First-principles data

crystal & space group & case & method & remark & result \\
\hline
hydroxylated monoclinic HfO2(-111), with 2.3 terminal OH and 2.3 bridging OH per nm² & - & adsorbed product of the step OH* + aniline → NHPh* + H2O, coverage 0.76 per nm² & r²SCAN on r²SCAN+rVV10 geometries & the product may have lower forms & shift of the vacuum level by the adsorbate (relative to the adsorbate-free surface) -0.20 eV \\
amorphous indium zinc oxide with an atomic In:Zn ratio of 1:3 & - & O atom (of a hydroxyl; neighbours Zn at 1.97 Å (which has 5 O), In at 2.10 Å (6 O); H at 1.011 Å; 1.01 Å from the defect) at interstitial H (charge +1; as a hydroxyl; nearest metals Zn at 2.3 Å, In at 2.5 Å, Zn at 2.7 Å, Zn at 2.7 Å and Zn at 2.8 Å) & HSE06 ΔSCF on r²SCAN geometries & a learned potential made the glass; includes a lasting rearrangement of the glass; without the cell's charged background, about 0.2 eV higher per unit of positive charge & core-level O 1s binding-energy shift (relative to its element's mean in the defect-free film) 0.78 eV \\
Si-I & - & C$_{i}$–In$_{Si}$ complex, charge 0, spin 1/2, about Cs symmetry, nucleus: Si with 4 Si at 2.33 to 2.36 Å, 3.16 Å from the atom with the most spin, mean of 2 alike & HSE06 hybrid DFT & sensitive to the k-mesh; rough, as it's sensitive to the k-mesh; the isotropic part lacks core polarization & isotropic ²⁹Si hyperfine coupling a -34.6 MHz; axial ²⁹Si hyperfine coupling b (A∥ = a + 2b) -4.81 MHz \\
a-InGaZnO$_{4}$ model prepared by cooling at 270 K/ps & - & O atom (bonded to 1 In and 3 Zn; 3.61 Å from the defect) at an O vacancy (charge +2; the missing O was bonded to 1 In and 2 Zn; nearest metals Zn at 1.9 Å, Zn at 2.3 Å, In at 2.4 Å, Zn at 3.3 Å and In at 3.3 Å) & LAK on r²SCAN geometries & such values missed their lab check; a learned potential made the glass & quadrupole coupling C_Q of ¹⁷O 1.91 MHz \\
cubic BAs & F$\bar{4}$3m & H$_{i}$ defect, at the lowest point of the migration energy curve & HSE06 hybrid DFT & not checked against measurements & lowest principal value of the elastic dipole (positive if it expands the crystal) (charge -1, Fermi level at the valence band top) 3.4 eV; middle principal value of the elastic dipole (positive if it expands the crystal) (charge -1, Fermi level at the valence band top) 3.4 eV; highest principal value of the elastic dipole (positive if it expands the crystal) (charge -1, Fermi level at the valence band top) 10.6 eV \\
the gas-phase reaction SiH3I → SiH2 + HI & - & - & ωB97M-V//PBE0-D3(BJ) & this method missed its lab check on main-group barriers; the saddle lies below the separated products & activation enthalpy at 298 K (one step) 277.3 kJ/mol \\
cubic Ag & Fm$\bar{3}$m & Zr solute–vacancy exchange jump into a neighboring Ag site, hop length 2.9 Å, hop vector (0, 0.5, 0.5) in units of the lattice vectors a, b, c & RPBE + a wind-force scattering model & the same calculation in r2SCAN missed its lab check; may depend on the cell's size & electron-wind coefficient K, the wind's effective charge times the resistivity (negative if pushed along the electron flow) (current along the jump) -652 μΩ cm \\
orthorhombic Hf$_{0.5}$Zr$_{0.5}$O$_{2}$ MIM structure (W(001) electrodes, O excess of 6.0 atoms/nm²) & - & O atom (bonded to 1 W at 2.05 Å and 2 Zr at 2.14 to 2.19 Å; 2.6 Å from the defect's centre; 2.0 Å into the orthorhombic Hf0.5Zr0.5O2 from the electrode's outer plane that the polarization points towards) at H on O's site (1.1 Å outside the electrode's outer plane that the polarization points towards) in a stack & r²SCAN ΔSCF & atoms' shifts narrowly missed their lab check; one small model of the interface; the stack has a lower, rebuilt form; includes a wider rearrangement of the stack & core-level O 1s binding-energy shift (relative to the same atom without the defect) 0.44 eV \\
clean GaN(10$\bar{1}$0) surface & - & Cl atom (in BCl2; bonded to B; one of 2 alike) of reacted BCl3 (split into BCl2 (on N) and Cl (on Ga)), surface concentration Γ = 1.01 nm⁻² & r²SCAN ΔSCF on r²SCAN+rVV10 geometries & not checked against measurements; other products may be lower & core-level Cl 2p3/2 binding-energy shift (relative to Cl bonded to B in gaseous BCl3) -1.19 eV; initial-state part of the Cl 2p3/2 shift (relative to Cl bonded to B in gaseous BCl3) 0.66 eV; final-state (screening) part of the Cl 2p3/2 shift (relative to Cl bonded to B in gaseous BCl3) -1.85 eV \\
electron-induced dipolar dissociation of gaseous C$_{3}$F$_{6}$ into F⁻ and rearranged CF$_{3}$CFCF⁺ & - & parent molecule: hexafluoropropene & B2GP-PLYP-D3(BJ)//ωB97X-D3(BJ) & not checked against measurements & thermochemical threshold energy at 0 K 9.38 eV \\
the reaction CH2CH* → CH2* + CH* on Al/Ni-terminated NiAl(110) & - & - & harmonic transition-state theory on RPBE//rev-vdW-DF2 & - & log10 of the forward rate constant in s⁻¹ (200 °C) 1.4; log10 of the forward rate constant in s⁻¹ (300 °C) 3.4; log10 of the forward rate constant in s⁻¹ (400 °C) 4.9; log10 of the backward rate constant in s⁻¹ (300 °C, per site at unit coverages) 7.6 \\
aqueous [Co(C6H5N3)(H2O)5]³⁺ & - & octahedral, singlet, ligand bound by 1 ring N, protonated at ring N; ligand, in any protonation state: benzotriazole & B3LYP-D4/C-PCM with no outer waters & - & bond length from Co to the ligand's ring N 1.903 Å; shortest bond length from Co to water 1.916 Å; longest bond length from Co to water 1.943 Å \\
0.5 ML O(3-fold hollow)/Mo(110)-(2×1) & - & C atom (bonded to H, O and C, and to Mo of the surface) of intact adsorbed benzaldehyde, surface concentration Γ = 0.89 nm⁻² & RPBE ΔSCF on r²SCAN+rVV10 geometries & its lab check passed, but had no case like this & core-level C 1s binding energy (from the Fermi level, calibrated to one measured line) 284.26 eV \\
reaction Ti(CH3C(CH3)O)* → Ti* + CH3C(CH3)O* on Si-terminated C49-TiSi2(021) (axes a < c < b) & - & - & optB88-vdW//rev-vdW-DF2 & this method puts whole depositions too far uphill; the surface itself rearranges & reaction energy (each species adsorbed separately) 0.69 eV \\
oxygen vacancy (V_O) in amorphous indium zinc oxide with In:Zn = 2:1 & - & structure 2, 168 atoms per cell & r2SCAN meta-GGA & a learned potential made the glass; not checked against measurements & mean energy over all O sites, relative to the most stable form found (charge +2, each only locally relaxed) 1.38 eV; standard deviation of the energy over all O sites (charge +2, each only locally relaxed) 0.69 eV \\
bare Ru(0001) & - & reaction Ru(tmm)(CO)3 → Ru(tmm)(CO)2* + CO* (Ru(tmm)(CO)3 = tricarbonyl(trimethylenemethane)ruthenium) at a full inhibitor layer of pivalic acid (bound by tBuCOOH → C5H9O2* + ½ H2; 3.8 per nm²), less one molecule per cell,, 1.57 nm² cell & optB88-vdW//r²SCAN+rVV10 & not checked against measurements; the inhibitors move aside, over an unknown barrier & reaction energy (from the separated reactants to the adsorbed products) -2.11 eV \\
hydroxylated α-cristobalite SiO$_{2}$(101) (single silanols, 4.9 OH/nm²) & - & band of the symmetric Ga-C stretch of CH3 bonded to Ga (mixed with the motion of the slab's own bonds; 2 modes per cell) at the reacting site after the step O-H* + GaMe3 → O-GaMe2* + CH4, 1.6 nm² per periodic cell & DFT (PBEsol) & the product may have lower forms & mean length of the stretching bonds 1.941 Å \\
3-layer stack of GaS in AbbA BccB AbbA stacking & - & site letters run upward through the stack, cations lowercase and anions uppercase & r²SCAN+rVV10 & not checked against measurements & valence band maximum relative to the vacuum above (at 0.10 of the way from Γ to K) -6.038 eV; share of the valence band maximum on layer 1 from the bottom 24 %; share of the valence band maximum on layer 2 from the bottom 52 %; share of the valence band maximum on layer 3 from the bottom 24 %; conduction band minimum relative to the vacuum above (at M) -3.846 eV; share of the conduction band minimum on layer 1 from the bottom 17 % \\
reaction 2 Ru(Me-amd)2(CO)2(g) + 3 SiH4(g) → Ru2Si3(s) + 6 C2H4(g) + 4 HCN(g) + 4 CO(g) + 4 H2(g) + 4 NH3(g) & - & Me-amd: N,N'-dimethylacetamidinate & r²SCAN+rVV10//rev-vdW-DF2 & this method missed its lab check, putting depositions too far uphill & electronic reaction energy 8.80 eV; reaction free energy with each gas at 1 bar (200 °C) -3.72 eV; reaction free energy with each gas at 1 bar (300 °C) -6.12 eV; reaction free energy with each gas at 1 bar (400 °C) -8.51 eV \\
amorphous indium gallium zinc oxide with an atomic ratio of In:Ga:Zn = 2:2:1 & - & In atom (bonded to 6 O at 2.10 to 2.27 Å), pristine, quenched model 8 & LAK on r²SCAN geometries & such values missed their lab check, which had only other elements; a learned potential made the glass & quadrupole coupling C_Q of ¹¹⁵In 184 MHz \\
2H-MoS$_{2}$ & - & H$_{i}$–C$_{S}$ complex, 2H phase, experimental lattice constants, charge state -1, C_3v symmetry & r2SCAN meta-GGA & - & bond length H-C (at the defect) 1.091 Å; net spin moment 0 μB \\
gas-phase reaction GaCl2(NHiPr) → GaHCl2 + HN=CMe2 & - & - & transition-state theory on r²SCAN-D4//PBE0-D3(BJ) & not checked against measurements & log10 of the high-pressure rate constant in s⁻¹ (200 °C) -1.8; log10 of the high-pressure rate constant in s⁻¹ (300 °C) 0.8; log10 of the high-pressure rate constant in s⁻¹ (400 °C) 2.7 \\
amorphous Si$_{3}$N$_{4}$ with surface densities of 4.3 NH$_{2}$ and 4.3 NH per nm² & - & HfCl4 adsorbed on a full inhibitor layer of pivalic acid (bound by tBuCOOH + NH2* → C5H9O2* + NH3; 3.4 per nm²), in-plane cell area 1.16 nm² & r²SCAN+rVV10 & not checked against measurements; one patch of a glass that a learned potential made; the slab has a lower form & molecular adsorption energy (negative if bound) -0.38 eV \\
C & Fd-3m & interstitial C, charge -1, spin 1/2, about C2v symmetry, nucleus: C with 4 C at 1.56 to 1.58 Å, 2.56 Å from the atom with the most spin, mean of 2 alike & r²SCAN on HSE06 geometries & in a test radical the isotropic part was over 25% off the all-electron value & isotropic ¹³C hyperfine coupling a 10.5 MHz; axial ¹³C hyperfine coupling b (A∥ = a + 2b) 0.87 MHz \\